DFT results

rev-vdW-DF2 predicts that the loss of one H atom from adsorbed COOH to the Ru(0001) surface, leaving CO2* and H*, at an oxygen precoverage of 11.8 atoms per nm² (surface cell area 1.02 nm²) (remark: this method missed its lab check on clean surfaces' barriers; it binds differently on the clean surface) has a coverage-induced shift of the transition-state energy from its clean-surface value, both relative to the gas phase of 1.28 eV.